Simulation summary

product complex for the gas-phase ligand-exchange reaction TiF4 + AlCl3 → TiClF3 + AlCl2F, spin singlet
functional: ωB97M-V//ωB97X-D3(BJ)
remark: not checked against measurements
ΔH(298 K) relative to separated reactants: -104.6 kJ/mol

Mo(110) (clean surface), reaction MoO2Cl2 → MoOCl2* + O* at a full inhibitor layer of acetic acid (bound by AcOH → C2H3O* + O* + ½ H2; 3.9 per nm²), 1.54 nm² supercell, gas pressure 10 Pa
functional: transition-state theory on optB88-vdW//r²SCAN+rVV10
remark: not checked against measurements; its electronic state is in doubt; with estimated vibrations
Arrhenius activation energy E$_a$ with the adsorbed state as initial state, T = 400 °C: 0.13 eV
log k (base 10, k in s⁻¹) for the surface reaction from the adsorbed state at 400 °C: 12.3
log10(k$_{rev}$/s⁻¹) at 400 °C: 8.7
base-10 logarithm of the per-site forward rate in s⁻¹ at 400 °C, assuming no reverse reaction: 4.2

Langmuir–Hinshelwood step IrCl3* + Si(CH3)3* → IrCl2* + SiCl(CH3)3* on Ir(111)
functional: harmonic transition-state theory on RPBE//rev-vdW-DF2
remark: a bond is so stretched that an adsorbate may be little more than its pieces
common logarithm of the rate constant of the back reaction in s⁻¹ per site, at 300 °C and unit coverages: -3.0

gas-phase reaction BCl2(NHEt) → BCl2(NH2) + C2H4
functional: r²SCAN-D4//PBE0-D3(BJ)
remark: not checked against measurements
Δ‡H at 298 K (one step): 321.7 kJ/mol